Calculated properties

tetragonal palladium mercury arsenide (PdHgAs) (space group I4/mmm, no. 139), (116) slab | DFT (PBEsol) | electron work function: 4.50 eV
orthorhombic strontium lanthanum carbide (SrLaC4) (space group Imma, no. 74) | r2SCAN meta-GGA | shear modulus of elasticity: 34 GPa | Young modulus: 88 GPa
epsilon1-Cu3Ge (space group Pmmn) | r2SCAN meta-GGA | calculated density: 8.86 g/cc | E_compound − E_competing phases: 10 meV/atom | crystal binding energy relative to isolated atoms: 3.88 eV per atom | N(EF): 0.26 per eV per atom
hexagonal Pb3Se2S (space group P63/mmc, no. 194) | r2SCAN+rVV10 | net magnetic moment μ: 0.00 Bohr magnetons per atom